Simulation summary

formula  symmetry  system  theory  result
HfTaSnS6  P3m1  -  PBE+SOC  mean density of states in a window of roughly ±0.2 eV centred on E_F 0.251 states/eV per atom
RuFe3Si4  R3  -  DFT (PBEsol)  volume per atom 11 Å³/atom
cubic titanium trialuminide  -  -  DFT (PBEsol)  volume per atom 15 Å³/atom
ZrHfSi2  Pmc21  [001], [010] shear strain component = +1.2%  DFT (r2SCAN)  mean density of states in a window of roughly ±0.2 eV centred on E_F 0.229 states/eV per atom